Simulation summary

Formula & Symmetry & Case & Functional & ΔE vs. the undeformed cell [meV per atom] & ⟨σ$_{∥}$⟩ (tension positive) [GPa] \\
\hline
orthorhombic SrCuO$_{2}$ & - & -3% biaxial strain in the (010) plane & DFT-PBEsol & 13.56 & -5.327 \\
NaLuS$_{2}$ & R$\bar{3}$m & +1.5% biaxial strain in the (0001) plane & PET-MAD-S 1.6 (machine-learned potential) & 3.925 & 1.908 \\